formula, theory, remark, "separation between the Co atom and its closest neighbour, Te, for q = -1 [Å]", net Bader charge of Co in the -1 charge state [e], "separation between the Co atom and its closest neighbour, Te, for q = -2 [Å]", net Bader charge of Co in the -2 charge state [e]
free-standing 2H-MoTe₂ monolayer containing Co_Mo beside V_Te, HSE06, "such sites, shapes and spins missed their lab check", 2.50, 0.26, 2.50, 0.12